Calculated properties

We ran HSE06 on As on Se's site in alpha-GeSe (Pnma) and found that its shortest As–Se bond length, q = +1 is 2.49 angstrom and its off-center displacement of As (charge state +1) is 0.64 angstrom.